First-principles data

With r²SCAN, we obtain for Pd3CeCs2F12 (space group No. 166) a nearest neighbours (Pd–F) of 1.98 Å, a nearest neighbours (Ce–F) of 2.16 Å and a nearest neighbours (Cs–F) of 3.16 Å.